| compound | case | functional | remark | binding energy (positive if they attract) (Al_Hf(-1) + Si_Hf(-2) → Al_Hf–Si_Hf(-3)) [eV] |
|---|---|---|---|---|
| m-hafnium(IV) oxide | complex formed by an Al-on-Hf substitution and a Si-on-Hf substitution | hybrid DFT (HSE06) | some electrons of Al_Hf–Si_Hf(-3) may be the host's own; some electrons of Si_Hf(-2) may be the host's own | 0.05 |